First-principles data

Within r²SCAN, ordered Sr0.75Ca0.25Zn2 in R3m is found to have a formation energy of -0.18 eV per atom. Within r²SCAN, YPd9In2 in P4/mmm is found to have a states at the Fermi level of 0.66 per eV per atom. MgMn3Te4 in P-4m2 was studied in r2SCAN+rVV10, where its magnetic moment equals 0.00 μB per atom. CaAc2InN in P4/mmm was studied in r2SCAN+rVV10, where its quadrupole coupling size (N) equals 0.985 MHz and its highest NQR line (N) equals 0.738 MHz. Sr2Se3 in C2/c was studied in r2SCAN+rVV10, where its field gradient Vzz (Sr) equals -4.77 ×10²¹ V/m², its field gradient's asymmetry (Sr) equals 0.81, its quadrupole coupling size (Sr) equals 35.1 MHz and its highest NQR line (Sr) equals 5.53 MHz. Within r²SCAN, BaCu5Ga7 in Imm2 is found to have a plasma frequency of 4.99 eV, a rms Fermi velocity of 7.59 ×10⁵ m/s, a resistivity times mean free path of 15.9 ×10⁻¹⁶ Ω m², a lowest plasma frequency of 4.86 eV, a highest plasma frequency of 5.25 eV and a resistivity times mean free path along best axis of 14.1 ×10⁻¹⁶ Ω m². Ba4CeZr3O12 in Im-3m was studied in r²SCAN, where its nearest neighbours (Zr–O) equals 2.06 Å, its nearest neighbours (Ce–O) equals 2.20 Å and its nearest neighbours (Ba–O) equals 3.02 Å. Within r2SCAN+rVV10, K3NdHo2Te6 in C2/m is found to have a hole mass (along a) of 0.38 m_e, a hole mass (along b) of 0.38 m_e and a hole mass (normal to the ab plane) of 2.2 m_e. Within r²SCAN, MgZr2Pt in P4mm is found to have a resistivity times mean free path along worst axis of 24.5 ×10⁻¹⁶ Ω m². MnAu2(CN)8·8H2O in P-1 was studied in r2SCAN+rVV10, where its electrons per atom (filled shells, Mn 3d) equals 5.2, its band centre from the valence band top (filled shells, Mn 3d) equals -1.63 eV, its electrons per atom (filled shells, Au 5d) equals 9.0, its band centre from the valence band top (filled shells, Au 5d) equals -7.00 eV, its electrons per atom (filled shells, C 2p) equals 2.6 and its band centre from the valence band top (filled shells, C 2p) equals -5.38 eV. Rb2KTiOF5 in I4mm was studied in r2SCAN shifted to the HSE06 gap, where its onset of direct absorption at 1 per μm equals 6.28 eV, its calculated onset above band gap equals 0.09 eV, its onset of direct absorption at 10 per μm equals 7.03 eV, its direct absorption at 589 nm equals 0.00 per μm and its efficiency of an ideal solar cell 0.5 μm thick by direct absorption equals 0.0 %. RbNiScF6 in Imma was studied in r2SCAN+U, where its electrons per atom (filled shells, Rb 4p) equals 6.0, its band centre from the valence band top (filled shells, Rb 4p) equals -9.11 eV, its electrons per atom (filled shells, Ni 3d) equals 8.1, its band centre from the valence band top (filled shells, Ni 3d) equals -1.61 eV, its electrons per atom (filled shells, Sc 3d) equals 1.0 and its band centre from the valence band top (filled shells, Sc 3d) equals -4.16 eV. Within r²SCAN, Co4Ga3Ge in R3 is found to have a density of 8.82 g/cm³. BaAgF5 in P-1 was studied in r²SCAN, where its volume equals 15.2 Å³ per atom. Within r2SCAN+rVV10, LaAuSe in P4/nmm is found to have a mean Bader charge (La) of 1.78 e, a mean Bader charge (Au) of -0.56 e and a mean Bader charge (Se) of -1.22 e. The Mössbauer signal from 121Sb nuclei in SbSe2 in C2/m was studied in r2SCAN+rVV10, where its isomer shift against InSb (Sb) equals -5.89 mm/s, its quadrupole coupling (Sb) equals 7.73 mm/s, its field gradient Vzz (Sb) equals -17.6 ×10²¹ V/m² and its field gradient's asymmetry (Sb) equals 0.09.